DFT results

* the first transition state in the aqueous cleavage of the Si-N bond of Si(OH)3-NHSi(CH3)3 (a cluster model of SiCN) by water, 3 further explicit waters, in pure water, associative path; at this point: Si-O forms and 2 H transfers: B3LYP-D4/C-PCM r(Si–N_leaving) 1.877 Å, magnitude of the imaginary frequency ν‡ 176 cm^-1, interatomic distance r(Si-O) for the developing bond 2.272 Å, ∠(incoming group···central atom–leaving group) 176 deg
* InGaZnO4 (amorphous, quench rate = 270 K/ps), O atom (neighbours Zn at 1.90 Å (which has 4 O), Zn at 1.98 Å (4 O), Zn at 2.01 Å (4 O), Zn at 2.04 Å (4 O); 2.97 Å from the defect) at an O vacancy holding one H (charge +1; as H on metal; the missing O was bonded to 2 In and 2 Zn; nearest metals In at 1.9 Å, In at 2.4 Å, Zn at 2.8 Å, Zn at 2.8 Å and Zn at 3.0 Å): HSE06 ΔSCF on r²SCAN geometries (remark: not checked against measurements; a learned potential made the glass; without the cell's charged background, about 0.2 eV higher per unit of positive charge) O 1s chemical shift in binding energy, referenced to the average of all O sites in the defect-free film 0.75 eV